Relaxed structures from a DFT study of an O vacancy holding one H in amorphous Ga-Sn-Zn oxide (Ga:Sn:Zn = 1:2:4)

They can include metastable forms and reference structures, such as a clean host or a free molecule. Learned potentials proposed many of the starting structures, and made any amorphous part.

A periodic cell (Ga10HO94Sn20Zn40, net moment 1 μB), relaxed in r2SCAN:
165
Lattice="12.6752 0 0 0 12.6752 0 0 0 12.6752" pbc="T T T"
O 11.934 1.302 0.154
O 5.033 5.928 0.167
O 1.656 8.869 0.196
Ga 8.732 12.369 0.205
O 8.978 1.486 0.3
O 6.418 8.819 0.441
Zn 12.338 8.838 0.406
Zn 5.517 11.499 0.383
Sn 8.323 8.293 0.505
O 4.241 0.426 0.685
O 5.9 2.917 0.704
O 0.447 3.691 0.778
Ga 7.75 2.648 1.047
Zn 2.45 3.709 1.013
O 2.363 5.753 1.111
O 10.259 8.564 1.062
O 12.198 10.754 1.129
Zn 2.426 12.39 1.159
O 10.773 5.482 1.367
Sn 0.18 5.671 1.355
Ga 12.507 2.128 1.66
Ga 4.097 6.386 1.663
O 8.713 11.313 1.72
O 6.877 0.877 2.05
Zn 2.248 9.207 1.958
O 1.304 1.119 2.089
Sn 5.056 1.749 2.086
Zn 10.526 10.524 2.086
O 3.886 8.151 2.213
Zn 5.649 9.053 2.16
O 8.286 7.252 2.318
O 12.49 7.42 2.362
O 5.752 11.012 2.392
O 3.395 2.935 2.541
O 2.527 11.062 2.548
O 8.467 3.412 2.587
Sn 10.358 7.311 2.72
Zn 10.226 4.194 2.867
O 5.088 5.637 2.997
O 11.527 2.645 3.107
Sn 7.488 11.977 3.194
O 0.693 5.174 3.369
Zn 6.854 6.358 3.393
O 4.113 0.602 3.639
Zn 4.191 11.298 3.596
O 10.74 11.785 3.591
O 10.709 9.028 3.671
Sn 2.3 1.466 3.763
O 5.756 2.74 3.798
O 1.635 8.88 3.821
Zn 10.554 0.972 3.915
O 5.928 8.257 3.931
O 10.43 5.805 4.003
Zn 1.099 10.816 3.974
Zn 4.38 4.234 4.054
Sn 1.027 7.017 4.179
O 8.25 10.297 4.199
O 8.585 0.876 4.268
Zn 3.852 8.366 4.346
Sn 7.744 2.99 4.398
Zn 0.095 3.655 4.516
O 7.411 5.045 4.809
O 1.535 12.611 4.785
O 1.919 2.996 4.884
O 2.917 6.8 5.022
Sn 10.362 10.423 5.013
O 6.429 12.244 4.985
Zn 5.311 1.193 5.174
O 9.571 3.413 5.229
O 3.923 10.201 5.17
Sn 7.075 9.107 5.289
O 11.564 1.218 5.546
Zn 9.32 5.388 5.507
O 12.416 10.739 5.466
O 8.287 7.547 5.649
O 12.632 7.155 5.814
O 4.209 4.531 5.982
O 6.958 2.172 6.057
Sn 7.931 0.203 6.258
O 12.108 3.814 6.312
Zn 6.986 6.241 6.423
O 9.262 11.363 6.43
Sn 0.24 12.661 6.387
Ga 10.579 2.483 6.499
Zn 0.07 9.016 6.535
Ga 3.925 6.302 6.556
O 5.442 7.46 6.637
O 4.351 1.82 6.747
Zn 2.756 2.941 6.657
Zn 11.937 5.721 6.797
O 10.75 9.177 6.811
Zn 5.679 3.498 6.856
O 6.647 9.964 6.957
Sn 3.212 10.577 6.981
O 9.266 1.349 7.217
Zn 9.503 7.753 7.246
O 1.888 8.999 7.151
O 1.12 1.572 7.307
O 10.015 5.773 7.348
O 1.567 11.602 7.465
O 6.388 5.077 7.746
Zn 10.369 10.771 7.926
O 11.668 12.173 7.95
O 6.894 0.125 8.041
O 4.153 11.924 8.12
Sn 0.312 3.091 8.242
O 2.171 3.921 8.23
O 3.269 6.6 8.26
Sn 6.145 8.632 8.377
O 4.157 9.353 8.391
Sn 4.965 1.025 8.525
O 10.998 2.691 8.467
O 8.048 7.868 8.478
Zn 8.113 1.956 8.625
O 12.339 5.025 8.688
O 6.248 2.596 8.776
Zn 1.607 5.672 9.019
Sn 2.445 8.398 9.036
Sn 10.383 4.741 9.233
Zn 0.792 11.65 9.237
Zn 10.768 0.681 9.267
Ga 6.777 4.304 9.314
O 0.755 7.409 9.335
O 8.57 3.873 9.432
H 9.877 10.377 9.413
O 3.586 1.853 9.763
O 6.266 10.135 9.84
Zn 4.418 10.967 9.839
O 2.043 10.254 9.932
O 5.889 7.492 10.037
Sn 7.307 11.896 10.038
O 9.003 0.973 10.094
Zn 4.398 6.219 10.141
O 0.808 2.773 10.21
O 10.273 6.477 10.237
O 5.442 0.135 10.335
Ga 2.587 3.322 10.27
Zn 8.484 7.452 10.262
O 12.253 12.544 10.386
O 2.723 5.164 10.633
Zn 11.971 7.38 10.579
O 5.752 4.763 10.698
O 3.292 7.901 10.854
Ga 10.192 10.054 11.003
O 10.703 3.854 11.132
O 11.792 9.251 11.198
Zn 9.155 2.555 11.289
Zn 5.371 8.784 11.414
O 8.68 9.137 11.37
Zn 4.171 1.177 11.533
Zn 12.291 2.893 11.641
Ga 2.384 10.131 11.757
Zn 2.099 6.788 11.922
O 4.242 10.446 11.85
O 10.211 11.609 12.005
O 3.219 2.906 12.107
O 8.32 6.616 12.088
O 7.168 11.855 12.095
Zn 4.745 4.064 12.236
O 1.62 11.815 12.207
Zn 9.796 5.237 12.328
Zn 6.843 5.43 12.293
O 0.159 6.602 12.252
Sn 12.248 12.057 12.293
O 8.205 3.98 12.446

A periodic cell (Ga10HO94Sn20Zn40, net moment 1 μB), relaxed in HSE06:
165
Lattice="12.6752 0 0 0 12.6752 0 0 0 12.6752" pbc="T T T"
O 11.948 1.313 0.149
O 5.04 5.909 0.176
O 1.653 8.888 0.206
Ga 8.724 12.372 0.202
O 8.957 1.486 0.298
Zn 12.337 8.868 0.383
Zn 5.514 11.522 0.394
Sn 8.349 8.262 0.501
O 6.457 8.792 0.454
O 4.239 0.437 0.693
O 5.899 2.903 0.709
O 0.449 3.704 0.789
Zn 2.453 3.707 1.009
Ga 7.744 2.648 1.052
O 2.366 5.754 1.116
O 10.261 8.555 1.075
O 12.172 10.773 1.108
Zn 2.422 12.387 1.158
O 10.79 5.474 1.377
Sn 0.186 5.679 1.37
Ga 12.514 2.135 1.657
Ga 4.104 6.385 1.661
O 8.714 11.35 1.734
Zn 2.27 9.207 1.962
O 6.858 0.87 2.064
O 1.31 1.13 2.088
Sn 5.053 1.751 2.092
Zn 10.516 10.532 2.094
O 3.905 8.148 2.217
Zn 5.668 9.053 2.163
O 8.306 7.236 2.31
O 12.482 7.405 2.392
O 5.758 11.01 2.403
O 3.4 2.921 2.535
O 8.465 3.397 2.595
O 2.535 11.064 2.552
Sn 10.368 7.312 2.728
Zn 10.227 4.189 2.873
O 5.089 5.648 3.001
O 11.538 2.641 3.104
Sn 7.484 11.984 3.2
O 0.71 5.187 3.375
Zn 6.864 6.354 3.394
O 4.109 0.611 3.646
Zn 4.194 11.304 3.606
O 10.745 11.779 3.604
O 10.675 9.027 3.68
Sn 2.301 1.454 3.755
O 5.763 2.739 3.794
O 1.629 8.867 3.812
Zn 10.551 0.965 3.925
O 5.94 8.269 3.947
O 10.425 5.809 3.999
Zn 1.121 10.809 3.996
Zn 4.396 4.236 4.055
Sn 1.03 7.018 4.186
O 8.245 10.31 4.2
O 8.578 0.874 4.268
Sn 7.745 2.984 4.398
Zn 3.864 8.363 4.357
Zn 0.113 3.653 4.515
O 7.413 5.033 4.809
O 1.512 12.623 4.777
O 1.926 2.97 4.876
O 2.906 6.811 5.035
Sn 10.37 10.428 5.018
O 6.441 12.25 4.986
Zn 5.318 1.196 5.176
O 9.569 3.401 5.221
O 3.876 10.212 5.182
Sn 7.1 9.111 5.282
Zn 9.317 5.375 5.499
O 12.413 10.741 5.478
O 11.559 1.208 5.555
O 8.271 7.541 5.649
O 12.64 7.15 5.812
O 6.959 2.171 6.045
O 4.205 4.532 5.981
Sn 7.933 0.209 6.253
O 12.109 3.811 6.307
Zn 6.956 6.237 6.412
O 9.256 11.369 6.414
Sn 0.237 12.662 6.388
Ga 10.581 2.481 6.495
Zn 0.057 9.008 6.534
Ga 3.909 6.294 6.561
Zn 2.744 2.908 6.662
O 5.422 7.442 6.657
O 4.361 1.816 6.759
Zn 11.928 5.715 6.793
O 10.73 9.18 6.803
Zn 5.673 3.49 6.859
O 6.624 9.937 6.939
Sn 3.204 10.577 6.998
O 9.258 1.356 7.202
Zn 9.484 7.743 7.243
O 1.868 9.027 7.185
O 1.095 1.581 7.303
O 10.01 5.764 7.34
O 1.582 11.63 7.454
O 6.404 5.055 7.74
Zn 10.362 10.776 7.917
O 11.675 12.168 7.948
O 6.894 0.123 8.029
O 4.154 11.925 8.116
Sn 0.302 3.099 8.238
O 2.157 3.912 8.222
O 3.248 6.606 8.255
Sn 6.13 8.626 8.367
O 4.148 9.35 8.386
Sn 4.975 1.016 8.525
O 10.997 2.701 8.454
O 8.031 7.884 8.477
Zn 8.121 1.943 8.63
O 12.329 5.018 8.683
O 6.254 2.581 8.784
Zn 1.607 5.669 9.021
Sn 2.44 8.396 9.041
Sn 10.381 4.741 9.225
Zn 0.801 11.647 9.23
Zn 10.78 0.681 9.272
Ga 6.781 4.29 9.306
O 0.759 7.406 9.34
O 8.576 3.883 9.429
H 9.832 10.414 9.422
O 3.6 1.856 9.754
O 6.263 10.134 9.827
Zn 4.413 10.961 9.832
O 2.054 10.254 9.932
O 5.866 7.512 10.029
Sn 7.296 11.889 10.037
O 9.021 0.986 10.094
Zn 4.39 6.232 10.15
O 0.804 2.778 10.199
O 10.282 6.487 10.184
Zn 8.521 7.47 10.25
O 5.442 0.13 10.328
Ga 2.586 3.314 10.256
O 12.254 12.527 10.389
O 2.725 5.151 10.623
Zn 11.973 7.38 10.578
O 5.766 4.771 10.688
O 3.262 7.898 10.85
Ga 10.187 10.075 11.005
O 10.704 3.867 11.123
O 11.772 9.251 11.183
Zn 9.156 2.558 11.291
Zn 5.432 8.824 11.411
O 8.697 9.129 11.385
Zn 4.175 1.185 11.531
Zn 12.301 2.922 11.642
Ga 2.39 10.126 11.755
Zn 2.089 6.773 11.917
O 4.247 10.444 11.854
O 10.209 11.622 12.008
O 3.223 2.913 12.096
O 8.347 6.606 12.077
O 7.166 11.848 12.091
Zn 4.762 4.055 12.222
O 1.609 11.805 12.214
Zn 6.851 5.44 12.273
O 0.157 6.603 12.273
Sn 12.246 12.074 12.291
Zn 9.797 5.21 12.354
O 8.201 3.977 12.458

A periodic cell (Ga10HO94Sn20Zn40, charge -1), relaxed in r2SCAN:
165
Lattice="12.6752 0 0 0 12.6752 0 0 0 12.6752" pbc="T T T"
O 4.956 5.913 0.043
O 11.878 1.435 0.141
O 8.948 1.491 0.286
O 1.704 8.947 0.344
O 6.558 8.812 0.479
Sn 8.445 8.326 0.559
O 4.239 0.427 0.71
Zn 12.444 9.001 0.733
O 5.898 2.971 0.798
O 0.469 3.702 0.858
Zn 2.482 3.702 0.976
Ga 7.741 2.624 1.092
O 2.373 5.745 1.117
O 12.344 11.001 1.163
Zn 2.473 12.286 1.198
O 10.233 8.825 1.337
O 10.769 5.526 1.415
Sn 0.173 5.684 1.384
Ga 4.115 6.392 1.601
O 8.638 11.429 1.559
Ga 12.498 2.139 1.693
Zn 10.498 10.835 1.853
O 6.874 0.917 2.049
O 1.25 1.076 2.122
Sn 5.027 1.709 2.091
Zn 5.682 9.157 2.12
Zn 2.39 9.259 2.057
O 3.976 8.15 2.216
O 8.356 7.22 2.34
O 12.48 7.502 2.264
O 3.37 2.915 2.528
O 8.47 3.401 2.619
O 5.817 10.986 2.626
O 2.554 11.102 2.651
Sn 10.379 7.357 2.84
Zn 10.207 4.21 2.889
O 5.123 5.61 2.902
O 11.512 2.658 3.139
Sn 7.5 12.001 3.161
O 0.65 5.268 3.4
Zn 6.869 6.352 3.362
O 10.715 11.75 3.541
O 4.087 0.619 3.707
Zn 4.244 11.319 3.675
Sn 2.26 1.453 3.769
O 5.735 2.72 3.816
O 1.557 8.94 3.815
Zn 10.539 0.956 3.925
O 6.007 8.224 3.91
Zn 4.394 4.232 4.004
Zn 1.062 10.848 4.017
O 10.46 5.778 4.05
O 10.874 8.764 4.111
O 8.34 10.27 4.106
Sn 1.014 7.095 4.221
O 8.577 0.885 4.266
Sn 7.71 2.977 4.414
Zn 4.011 8.315 4.36
Zn 0.081 3.697 4.523
O 7.38 5.04 4.787
O 1.5 12.623 4.844
O 1.883 2.987 4.89
O 2.928 6.821 4.937
Sn 10.354 10.417 5.014
O 6.452 12.246 5.025
Zn 5.277 1.171 5.233
Sn 7.16 9.122 5.233
O 3.921 10.141 5.175
O 9.511 3.417 5.274
Zn 9.282 5.399 5.516
O 12.369 10.778 5.51
O 11.489 1.195 5.58
O 8.266 7.507 5.679
O 4.184 4.522 5.922
O 0.026 7.144 5.906
O 6.922 2.159 6.086
Sn 7.897 0.235 6.295
O 12.058 3.824 6.303
Zn 6.915 6.19 6.386
O 9.218 11.386 6.384
Sn 0.178 12.656 6.438
Ga 10.521 2.484 6.526
Ga 3.833 6.256 6.508
O 5.37 7.381 6.639
Zn 12.594 9.015 6.598
Zn 2.686 2.813 6.692
O 4.356 1.825 6.834
Zn 11.869 5.727 6.784
Zn 5.588 3.454 6.872
O 10.652 9.229 6.923
O 6.654 9.87 6.931
Sn 3.172 10.602 6.941
O 1.779 9.099 7.109
O 9.205 1.366 7.276
O 1.043 1.602 7.311
Zn 9.45 7.764 7.294
O 9.964 5.781 7.359
O 1.601 11.698 7.515
O 6.376 4.987 7.721
O 4.29 11.891 7.949
O 11.606 12.148 7.972
O 3.078 6.655 8.113
Zn 10.159 10.827 8.057
O 6.901 0.093 8.183
Sn 0.255 3.138 8.233
O 2.105 3.971 8.16
Sn 6.056 8.527 8.323
O 4.091 9.331 8.364
O 10.96 2.731 8.464
O 7.962 7.787 8.519
Sn 4.907 0.983 8.669
O 12.29 5.057 8.682
Zn 8.094 1.859 8.79
O 6.223 2.511 8.943
Zn 1.541 5.721 8.94
Sn 2.337 8.39 8.932
Sn 10.343 4.78 9.243
Zn 10.828 0.711 9.28
Ga 6.77 4.261 9.302
O 0.63 7.452 9.265
Zn 0.83 11.624 9.266
O 8.557 3.88 9.471
H 10.76 10.008 9.489
O 3.322 1.862 9.569
Sn 7.835 11.464 9.613
O 6.299 10.107 9.716
Zn 4.431 10.91 9.726
O 2.037 10.223 9.973
O 5.781 7.551 10.092
O 9.17 1.028 10.178
O 0.76 2.887 10.214
Ga 2.556 3.402 10.169
O 10.275 6.536 10.203
Zn 8.545 7.49 10.288
O 12.33 12.594 10.36
O 4.815 0.026 10.501
O 2.767 5.214 10.536
Zn 4.466 6.272 10.6
O 5.82 4.724 10.736
Zn 12.006 7.328 10.686
O 3.038 7.899 10.859
Ga 10.437 9.986 11.059
O 10.69 3.948 11.161
Zn 9.202 2.604 11.33
Zn 3.202 0.903 11.383
Zn 5.818 9.016 11.385
O 8.821 9.166 11.396
O 11.879 9.04 11.577
Ga 2.648 9.623 11.642
O 7.287 11.922 11.601
Zn 12.322 3.094 11.7
O 4.354 10.308 11.816
Zn 2.042 6.549 11.875
O 3.137 2.897 12.014
O 10.345 11.581 12.037
Zn 4.838 3.788 12.109
O 8.336 6.65 12.128
O 1.784 12.322 12.112
O 0.175 6.262 12.155
Zn 5.457 12.005 12.27
Sn 12.399 12.25 12.279
Zn 9.779 5.251 12.397
Zn 6.841 5.431 12.357
O 8.203 4.004 12.526
Ga 8.732 12.398 12.628

A periodic cell (Ga10HO94Sn20Zn40, charge -1), relaxed in HSE06:
165
Lattice="12.6752 0 0 0 12.6752 0 0 0 12.6752" pbc="T T T"
O 4.962 5.909 0.041
O 11.881 1.451 0.142
O 8.921 1.487 0.28
O 1.711 8.997 0.349
O 6.583 8.81 0.486
Sn 8.455 8.303 0.555
O 4.247 0.429 0.728
Zn 12.453 9.019 0.718
O 5.898 2.955 0.803
O 0.474 3.715 0.865
Zn 2.485 3.698 0.98
Ga 7.737 2.623 1.101
O 2.381 5.746 1.119
O 12.324 11.019 1.142
Zn 2.471 12.299 1.197
O 10.212 8.827 1.347
O 10.785 5.511 1.411
Sn 0.175 5.693 1.389
Ga 4.122 6.396 1.594
O 8.628 11.456 1.578
Ga 12.505 2.152 1.691
Zn 10.484 10.84 1.855
O 6.863 0.911 2.074
O 1.251 1.094 2.131
Sn 5.029 1.707 2.1
Zn 5.704 9.156 2.126
Zn 2.412 9.263 2.062
O 3.992 8.151 2.217
O 8.372 7.205 2.33
O 12.46 7.499 2.258
O 3.378 2.9 2.526
O 8.47 3.386 2.629
O 5.824 10.974 2.668
O 2.555 11.11 2.651
Sn 10.384 7.363 2.838
Zn 10.208 4.206 2.884
O 5.131 5.617 2.89
O 11.524 2.659 3.137
Sn 7.493 12.004 3.178
O 0.663 5.29 3.399
Zn 6.881 6.345 3.367
O 10.713 11.741 3.549
O 4.084 0.628 3.719
Zn 4.237 11.326 3.689
Sn 2.263 1.444 3.768
O 5.746 2.717 3.815
O 1.531 8.93 3.793
Zn 10.537 0.948 3.936
O 6.019 8.225 3.926
Zn 4.418 4.236 3.995
O 10.455 5.785 4.034
Zn 1.072 10.848 4.027
O 10.833 8.763 4.119
O 8.333 10.28 4.122
Sn 1.025 7.097 4.225
O 8.573 0.882 4.271
Sn 7.715 2.97 4.419
Zn 4.03 8.323 4.372
Zn 0.101 3.696 4.522
O 7.384 5.028 4.793
O 1.483 12.635 4.841
O 1.891 2.964 4.891
O 2.925 6.845 4.945
Sn 10.354 10.421 5.017
O 6.464 12.257 5.036
Zn 5.287 1.177 5.236
Sn 7.18 9.114 5.232
O 3.869 10.153 5.19
O 9.511 3.408 5.269
Zn 9.285 5.391 5.501
O 12.362 10.781 5.513
O 11.489 1.189 5.587
O 8.254 7.498 5.682
O 4.201 4.544 5.906
O 0.028 7.142 5.892
O 6.927 2.162 6.082
Sn 7.903 0.236 6.295
O 12.065 3.823 6.298
Zn 6.898 6.181 6.391
O 9.218 11.392 6.374
Sn 0.174 12.653 6.438
Ga 10.524 2.482 6.52
Ga 3.833 6.259 6.506
Zn 12.586 9.012 6.587
Zn 2.66 2.754 6.71
O 5.367 7.376 6.661
O 4.363 1.826 6.843
Zn 11.867 5.724 6.778
Zn 5.579 3.459 6.858
O 10.64 9.229 6.917
O 6.639 9.851 6.911
Sn 3.164 10.601 6.965
O 1.762 9.121 7.146
O 9.202 1.368 7.262
O 1.014 1.601 7.321
Zn 9.441 7.755 7.291
O 9.964 5.773 7.351
O 1.604 11.712 7.507
O 6.376 4.97 7.727
Zn 10.164 10.826 8.045
O 4.275 11.898 7.958
O 11.612 12.145 7.968
O 2.089 3.96 8.147
O 3.06 6.664 8.094
O 6.901 0.089 8.175
Sn 0.243 3.146 8.229
Sn 6.055 8.535 8.319
O 10.957 2.74 8.449
O 4.086 9.33 8.364
O 7.954 7.803 8.518
Sn 4.912 0.982 8.67
O 12.28 5.052 8.674
Zn 8.103 1.857 8.782
Zn 1.547 5.714 8.928
Sn 2.34 8.382 8.938
O 6.229 2.491 8.961
Sn 10.34 4.779 9.232
Zn 10.834 0.704 9.283
Ga 6.771 4.241 9.299
O 0.649 7.439 9.285
Zn 0.823 11.6 9.259
O 8.562 3.889 9.461
H 10.753 10.006 9.503
O 3.334 1.873 9.557
Sn 7.833 11.474 9.611
O 6.307 10.116 9.7
Zn 4.442 10.913 9.725
O 2.037 10.204 9.977
O 5.773 7.573 10.082
O 9.176 1.036 10.171
O 0.755 2.897 10.204
Ga 2.552 3.398 10.156
O 10.279 6.533 10.168
Zn 8.569 7.503 10.279
O 12.314 12.552 10.367
O 4.803 0.039 10.496
O 2.783 5.202 10.514
Zn 4.486 6.272 10.608
O 5.836 4.72 10.734
Zn 12.005 7.321 10.687
O 3.033 7.881 10.86
O 10.686 3.952 11.146
Ga 10.425 10 11.074
Zn 9.201 2.602 11.332
Zn 3.188 0.917 11.374
Zn 5.846 9.031 11.384
O 8.82 9.161 11.408
O 11.845 9.024 11.582
Ga 2.665 9.596 11.632
O 7.285 11.923 11.593
Zn 12.325 3.117 11.699
O 4.359 10.305 11.797
Zn 2.047 6.502 11.859
O 3.14 2.907 12.005
O 10.331 11.59 12.046
Zn 4.855 3.77 12.1
O 8.352 6.644 12.122
O 1.76 12.376 12.123
O 0.182 6.258 12.166
Zn 6.852 5.431 12.347
Zn 5.448 12.021 12.256
Sn 12.391 12.272 12.283
Zn 9.78 5.232 12.407
O 8.203 3.999 12.54
Ga 8.717 12.395 12.636

A periodic cell (Ga10O95Sn20Zn40), relaxed in r2SCAN:
165
Lattice="12.6752 0 0 0 12.6752 0 0 0 12.6752" pbc="T T T"
Zn 12.46 8.915 0.003
O 4.97 5.958 0.12
O 11.866 1.47 0.19
O 8.889 1.604 0.245
Ga 8.693 12.501 0.218
O 1.733 9.144 0.252
O 6.593 8.734 0.582
O 4.174 0.481 0.69
Sn 8.496 8.269 0.695
O 0.444 3.804 0.849
O 5.877 2.996 0.853
O 12.393 10.829 0.878
Ga 7.72 2.722 1.123
Zn 2.468 3.816 1.129
Zn 2.344 12.201 1.212
O 2.36 5.779 1.301
O 10.321 8.77 1.408
O 10.824 5.538 1.508
Sn 0.238 5.789 1.507
Ga 12.548 2.214 1.698
Ga 4.085 6.437 1.668
Zn 10.607 10.803 1.652
O 8.719 11.471 1.731
O 6.858 0.898 2.043
Zn 2.247 9.19 2.043
O 1.255 1.093 2.144
Sn 5.019 1.721 2.133
Zn 5.677 9.142 2.18
O 3.943 8.201 2.252
O 8.416 7.192 2.468
O 3.379 2.907 2.608
O 5.772 11.002 2.589
O 8.511 3.372 2.669
O 12.507 7.439 2.662
O 2.521 11.061 2.659
Zn 10.255 4.21 2.938
O 5.133 5.611 2.93
Sn 10.445 7.349 2.99
O 11.543 2.655 3.158
Sn 7.436 11.99 3.19
O 10.997 11.796 3.326
Zn 6.859 6.346 3.428
O 0.752 5.165 3.492
O 4.113 0.595 3.733
Zn 4.208 11.294 3.659
Sn 2.27 1.391 3.804
Zn 10.6 0.976 3.857
O 5.766 2.691 3.875
O 1.694 8.881 3.919
Zn 4.407 4.237 4.038
O 6.03 8.233 3.97
O 8.338 10.279 4.064
Zn 1.137 10.748 4.126
O 10.514 5.728 4.154
O 8.658 0.77 4.285
Sn 1.098 7.008 4.319
Zn 3.958 8.388 4.384
Sn 7.736 2.969 4.461
O 10.681 8.656 4.471
Zn 0.121 3.65 4.559
Sn 10.384 10.554 4.723
O 7.397 5.022 4.846
O 1.513 12.543 4.876
O 1.895 2.894 4.954
O 3.03 6.786 4.971
O 6.486 12.22 5.056
O 3.94 10.206 5.232
Zn 5.33 1.143 5.279
O 9.544 3.343 5.313
Sn 7.255 9.086 5.266
Zn 9.278 5.335 5.548
O 11.513 1.104 5.56
O 12.305 10.666 5.558
O 8.367 7.5 5.778
O 4.211 4.493 5.97
O 0.111 7.07 6.009
O 7.019 2.112 6.136
Sn 8.022 0.11 6.27
O 12.105 3.719 6.348
O 9.351 11.185 6.322
Ga 10.604 2.428 6.533
Zn 7.012 6.239 6.489
Ga 3.946 6.26 6.533
Sn 0.202 12.615 6.467
Zn 12.626 8.95 6.631
Zn 2.708 2.829 6.712
Zn 11.872 5.62 6.743
O 5.444 7.404 6.711
O 4.367 1.809 6.854
Zn 5.654 3.459 6.869
O 6.739 9.887 6.938
Sn 3.204 10.627 7.006
O 1.846 9.071 7.133
O 9.347 1.22 7.29
O 1.051 1.549 7.382
O 9.991 5.653 7.363
Zn 9.535 7.645 7.418
O 1.596 11.65 7.543
O 6.427 4.997 7.738
O 11.053 8.791 7.849
Zn 10.352 10.607 7.915
O 11.654 12.045 7.977
O 7.003 0.08 8.052
O 3.096 6.64 8.099
O 4.231 11.952 8.107
Sn 0.266 3.053 8.346
O 2.173 3.847 8.284
Sn 6.16 8.581 8.376
O 4.187 9.371 8.397
Zn 8.092 2.034 8.522
O 10.941 2.713 8.527
O 7.98 7.707 8.554
Sn 4.909 1.062 8.69
O 12.35 5.016 8.689
O 6.216 2.59 8.846
Zn 1.596 5.664 8.854
Sn 2.439 8.391 8.937
Zn 10.587 0.517 9.225
Sn 10.372 4.779 9.263
Zn 0.714 11.551 9.287
Ga 6.744 4.321 9.354
O 8.544 3.865 9.496
O 9.345 11.089 9.518
O 0.811 7.384 9.554
Zn 11.653 7.944 9.674
O 6.517 10.206 9.718
Zn 4.614 10.942 9.733
O 3.473 1.826 9.888
Sn 7.519 11.992 9.885
O 10.27 6.618 10.031
O 2.011 10.21 9.959
O 8.826 1.013 10.096
O 5.86 7.675 10.196
O 5.581 0.088 10.342
O 0.796 2.849 10.316
Ga 2.577 3.444 10.272
O 12.195 12.637 10.331
Zn 8.522 7.494 10.364
O 2.706 5.284 10.597
O 5.795 4.798 10.777
Zn 4.475 6.424 10.796
O 3.122 7.946 10.862
O 11.639 9.433 10.944
Ga 10.047 10.295 11.041
O 10.648 3.975 11.188
Zn 9.038 2.675 11.256
Zn 6.13 9.194 11.438
Zn 1.626 6.729 11.46
O 8.72 9.138 11.539
Ga 2.779 9.684 11.587
Zn 3.081 1.109 11.687
Zn 12.263 3.084 11.725
O 4.453 10.463 11.688
O 7.328 11.775 11.925
O 1.74 12.444 12.121
O 3.111 3.049 12.151
Zn 4.819 3.929 12.228
O 8.433 6.634 12.198
O 10.265 11.716 12.225
Sn 12.358 12.303 12.232
Zn 5.457 12.114 12.349
Zn 6.852 5.53 12.382
Zn 9.818 5.225 12.53
O 0.069 6.873 12.51
O 8.167 4.07 12.556
